We ran ωB97X-D3(BJ) on gaseous MoCp2Br2 (name: dibromobis(cyclopentadienyl)molybdenum) and found that its q_Hirshfeld(Mo) is 0.46 e, its least positive Hirshfeld charge on one cyclopentadienyl ligand is 0.07 e, its most positive Hirshfeld charge on one cyclopentadienyl ligand is 0.10 e and its Hirshfeld partial charge on each bromine atom is -0.31 e.

When gaseous MoOFCl⁺ (doublet, cation of: chlorofluorooxomolybdenum) is calculated with ωB97X-D3(BJ), the q_Hirshfeld(Mo) is 1.20 e, the q_Hirshfeld(O) is -0.14 e, the q_Hirshfeld(F) is -0.13 e, the q_Hirshfeld(Cl) is 0.07 e, the Hirshfeld ρs(Mo) is 0.93 and the Hirshfeld ρs(O) is -0.02.

We ran ωB97X-D3(BJ) on gaseous MoF5⁺ (singlet, cation of: molybdenum pentafluoride) and found that its q_Hirshfeld(Mo) is 1.39 e, its min. signed Hirshfeld charge on one F atom is -0.10 e and its most positive F net atomic charge by Hirshfeld partitioning is -0.06 e.

We ran ωB97X-D3(BJ) on gaseous MoMeCl3 (name: trichloro(methyl)molybdenum) and found that its q_Hirshfeld(Mo) is 0.62 e, its methyl ligand charge (Hirshfeld) is -0.09 e, its Hirshfeld partial charge on each chlorine atom is -0.18 e, its Hirshfeld ρs(Mo) is 1.62, its Hirshfeld spin population on CH₃ is 0.05 and its per-atom Cl Hirshfeld spin population is 0.11.

When gaseous Mo(iPr)F5 (name: pentafluoro(isopropyl)molybdenum) is calculated with ωB97X-D3(BJ), the q_Hirshfeld(Mo) is 1.03 e, the Hirshfeld (stockholder) charge of the propan-2-yl group is 0.06 e, the min. signed Hirshfeld charge on one F atom is -0.23 e and the most positive F net atomic charge by Hirshfeld partitioning is -0.19 e.

When gaseous MoF5 (name: molybdenum pentafluoride) is calculated with ωB97X-D3(BJ), the q_Hirshfeld(Mo) is 1.08 e, the min. signed Hirshfeld charge on one F atom is -0.27 e, the most positive F net atomic charge by Hirshfeld partitioning is -0.17 e, the Hirshfeld ρs(Mo) is 0.78, the lowest Hirshfeld spin population among the fluorine atoms is -0.01 and the highest Hirshfeld atomic spin density on any F atom is 0.07.

We ran ωB97X-D3(BJ) on gaseous MoF(OH)⁺ (quartet, cation of: fluoro(hydroxo)molybdenum) and found that its q_Hirshfeld(Mo) is 1.12 e, its q_Hirshfeld(F) is -0.16 e, its Hirshfeld charge on the hydroxyl group is 0.03 e, its Hirshfeld ρs(Mo) is 2.93, its Hirshfeld ρs(F) is 0.05 and its Hirshfeld spin on the coordinated OH group is 0.02.

We ran ωB97X-D3(BJ) on gaseous MoF2Cl4⁻ (doublet, anion of: tetrachlorodifluoromolybdenum) and found that its q_Hirshfeld(Mo) is 0.71 e, its Hirshfeld partial charge on each fluorine atom is -0.23 e, its Hirshfeld partial charge on each chlorine atom is -0.31 e, its Hirshfeld ρs(Mo) is 0.78, its per-atom F Hirshfeld spin population is -0.01 and its per-atom Cl Hirshfeld spin population is 0.06.

We ran ωB97X-D3(BJ) on gaseous Mo(EtCp)(CO)(NO) (name: carbonyl(ethylcyclopentadienyl)(nitrosyl)molybdenum) and found that its q_Hirshfeld(Mo) is 0.43 e, its net Hirshfeld charge on the ethylcyclopentadienyl (EtCp) ligand is -0.03 e, its Hirshfeld partial charge on the carbonyl (CO) ligand is -0.14 e and its Hirshfeld charge on the nitrosyl ligand is -0.26 e.

When gaseous MoCp2Cl2 (name: dichlorobis(cyclopentadienyl)molybdenum) is calculated with ωB97X-D3(BJ), the q_Hirshfeld(Mo) is 0.50 e, the Hirshfeld fragment charge of each Cp is 0.08 e and the Hirshfeld partial charge on each chlorine atom is -0.33 e.

When gaseous MoH6⁺ (doublet, rearranged, cation of: molybdenum hexahydride) is calculated with ωB97X-D3(BJ), the q_Hirshfeld(Mo) is 0.76 e, the min. signed Hirshfeld charge on one H atom is 0.04 e, the most positive H net atomic charge by Hirshfeld partitioning is 0.05 e, the Hirshfeld ρs(Mo) is 0.94, the lowest Hirshfeld spin population among the hydrogen atoms is 0.01 and the highest Hirshfeld atomic spin density on any H atom is 0.02.

When gaseous MoClBr2⁻ (quintet, anion of: dibromochloromolybdenum) is calculated with ωB97X-D3(BJ), the q_Hirshfeld(Mo) is 0.26 e, the q_Hirshfeld(Cl) is -0.43 e, the min. signed Hirshfeld charge on one Br atom is -0.44 e, the most positive Br net atomic charge by Hirshfeld partitioning is -0.40 e, the Hirshfeld ρs(Mo) is 3.57 and the Hirshfeld ρs(Cl) is 0.14.

We ran ωB97X-D3(BJ) on gaseous Mo(CF3)Cl5 (name: pentachloro(trifluoromethyl)molybdenum) and found that its q_Hirshfeld(Mo) is 0.65 e, its sum of Hirshfeld atomic charges over the CF3 group is -0.07 e, its min. signed Hirshfeld charge on one Cl atom is -0.18 e and its most positive Cl net atomic charge by Hirshfeld partitioning is -0.07 e.

When gaseous MoBr(CO)4⁺ (singlet, cation of: bromotetracarbonylmolybdenum) is calculated with ωB97X-D3(BJ) (remark: a ground state's spin is unsure), the q_Hirshfeld(Mo) is 0.54 e, the q_Hirshfeld(Br) is -0.02 e, the lowest Hirshfeld charge on any carbonyl ligand is 0.11 e and the Hirshfeld charge of the most positive CO ligand is 0.14 e.

When gaseous MoCl4(NCMe)⁺ (doublet, cation of: (acetonitrile)tetrachloromolybdenum) is calculated with ωB97X-D3(BJ), the q_Hirshfeld(Mo) is 0.75 e, the min. signed Hirshfeld charge on one Cl atom is -0.02 e, the most positive Cl net atomic charge by Hirshfeld partitioning is 0.01 e, the Hirshfeld charge on the acetonitrile ligand is 0.30 e, the Hirshfeld ρs(Mo) is 0.76 and the lowest Hirshfeld spin population among the chlorine atoms is 0.01.

We ran ωB97X-D3(BJ) on gaseous Mo(NtBu)2Me⁻ (singlet, anion of: bis(tert-butylimido)(methyl)molybdenum) (remark: a ground state's spin is unsure) and found that its q_Hirshfeld(Mo) is 0.34 e, its Hirshfeld charge on each tert-butylimido ligand is -0.50 e and its methyl ligand charge (Hirshfeld) is -0.35 e.